Calculated properties

Ti4CuAl5 in P3m1, Cd_Al (site 4 of 5), 1 out of 20 by LDA → average DOS within approximately ±0.4 eV of the Fermi level 0.819 states/eV per atom
Sr2Cu3Ga4Ge in P-4m2, Sn_Ge, 1 out of 4 by HISS → average DOS within approximately ±0.4 eV of the Fermi level 0.313 states/eV per atom
TaV2 Laves phase in Fd-3m by r2SCAN → average DOS within approximately ±0.4 eV of the Fermi level 1.401 states/eV per atom
Mo2WPt6Cu3 in Cmmm by r2SCAN+SOC → average DOS within approximately ±0.4 eV of the Fermi level 0.522 states/eV per atom
NaBa3Ru2O9 in P-3m1 by r2SCAN → average DOS within approximately ±0.4 eV of the Fermi level 0.627 states/eV per atom
SrCuAs in I4_1md, Ag_Sr, 1 out of 10 by PBEsol → average DOS within approximately ±0.4 eV of the Fermi level 0.281 states/eV per atom
CuAl4 in I4/mmm, Ge_Al (next to 8 Al and 4 Cu), doped with 12.5% germanium by rev-vdW-DF2 → average DOS within approximately ±0.4 eV of the Fermi level 0.339 states/eV per atom
YHf2Ni9 in C2/m by PBEsol → average DOS within approximately ±0.4 eV of the Fermi level 0.977 states/eV per atom
Sr5Al5Sn in P-6m2 by optB88-vdW (remark: doubtful) → average DOS within approximately ±0.4 eV of the Fermi level 0.403 states/eV per atom
La2Rh2Ga in Cmce by SOGGA → average DOS within approximately ±0.4 eV of the Fermi level 0.776 states/eV per atom
Sr2Cu4GaSn3 in P-4m2, neutral Cu vacancy (site 1 of 3), 30-atom cell by HISS → average DOS within approximately ±0.4 eV of the Fermi level 0.370 states/eV per atom
WSnS2Se2, Te_Se (2-fold site) in a sheet, doped with 8.33% tellurium by LDA → average DOS within approximately ±0.4 eV of the Fermi level 0.395 states/eV per atom
Y2RuNi3Ga4 in P-4m2, Sn_Ga (site 2 of 3), 1 out of 16 by HSE12s → average DOS within approximately ±0.4 eV of the Fermi level 0.406 states/eV per atom
Ni3Cu4 in I4/mmm, neutral V_Cu (site 2 of 2), 35 atoms per supercell by PBEsol → average DOS within approximately ±0.4 eV of the Fermi level 1.021 states/eV per atom, largest local spin magnetic moment μ_spin 0.428 μ_B
L21 TiCu2Al, substitutional vanadium on the Ti site, doped with 25% vanadium by WC → average DOS within approximately ±0.4 eV of the Fermi level 0.544 states/eV per atom, spin polarization ratio near the Fermi energy 26.19 %, largest local spin magnetic moment μ_spin 1.507 μ_B
C15 Mg2Th, neutral Th_Mg, 24 atoms per supercell by r2SCAN+SOC → average DOS within approximately ±0.4 eV of the Fermi level 0.935 states/eV per atom